Computed values

Q: What does r²SCAN+rVV10 give for a single Mo adatom on Ir(111) with a quarter monolayer of S (remark: the adatom is metastable, as it's lower once it enters or rearranges the surface; the added element's arrangement is assumed)?
A: The distance to the closest Ir atom at the energetically most favorable site is 2.25 Å, the height h at the preferred adsorption site, above the top atom of the clean surface is 0.17 Å, the atoms-in-molecules (AIM) charge at the lowest-energy site is 1.07 e and the Hirshfeld spin moment (absolute value) of the adsorbed atom at its global-minimum adsorption site is 0.00 Bohr magnetons.